First-principles data

| Crystal | Space group | Functional | Formation enthalpy [eV atom⁻¹] |
|---|---|---|---|
| FeCsCl$_4$ | C2/m, #12 | r2SCAN+U+rVV10 | -1.48 |
| Mn$_3$Ti$_2$Ge$_3$O | P6$_3$/mcm, #193 | r2SCAN meta-GGA | -0.69 |
| CuRbGeS$_3$ | P222$_1$, #17 | r2SCAN+rVV10 | -0.73 |
| InScTeSe | R3m, #160 | r2SCAN+rVV10 | -1.16 |
| RbLi2YF6 | P21/m | r2SCAN meta-GGA | -3.60 |
| AuAgP$_3$ | C2/m, #12 | r2SCAN+rVV10 | -0.08 |
| MoOCl | P21/m | r2SCAN+rVV10 | -1.33 |
| Fe$_2$(OH)$_2$F$_4$·3H$_2$O | C2, #5 | r2SCAN+U+rVV10 | -1.56 |
| V$_2$MnBaNa$_2$O$_8$ | P$\bar{3}$, #147 | r2SCAN meta-GGA | -2.64 |
| CsCu2P | R-3m | HSE06 hybrid DFT | -0.31 |
| LaTlP$_2$Se$_6$ | P2$_1$, #4 | r2SCAN+rVV10 | -0.82 |
| SnTl$_4$Se$_3$S | Cc, #9 | r2SCAN+rVV10 | -0.48 |
| Ni$_2$SrAs$_2$ | I4/mmm, #139 | BEEF-vdW | -0.63 |
| Sc$_4$H$_7$ | P$\bar{4}$3m, #215 | r2SCAN meta-GGA | -0.70 |
| Ru$_4$Cu$_3$CaO$_{12}$ | Im$\bar{3}$, #204 | r2SCAN meta-GGA | -1.28 |
| Ag2PS3 | P312 | r2SCAN+D4 | -0.23 |
| U3TiSb5 | P63/mcm | r2SCAN meta-GGA | -0.69 |
| Mo$_2$FeCs$_6$O$_{10}$ | P$\bar{1}$, #2 | r2SCAN+U | -1.99 |
| Pt8Pb | I4/mmm | GGA-PBE | 0.01 |
| CrFe$_2$O$_4$ | Imma, #74 | r2SCAN+U | -1.90 |
| Ni$_5$LaH$_6$ | P3m1, #156 | r2SCAN meta-GGA | -0.24 |
| Rb3Cd2F7 | I4/mmm | r2SCAN meta-GGA | -2.74 |
| PdRb$_2$P$_2$ | Cmcm, #63 | r2SCAN meta-GGA | -0.63 |
| montebrasite (LiAlPO$_5$H) | - | r2SCAN+rVV10 | -2.60 |